Calculations on CuLuO₂ (space group #194) (-1.5% biaxial strain in the (10-10) plane) with DFT-PBEsol yield a lowest Γ-point phonon frequency excluding acoustic modes (imaginary reported as negative) of 20.52 cm⁻¹, an average high-frequency dielectric constant of 5.299 and a n∞ (orientational average) of 2.302.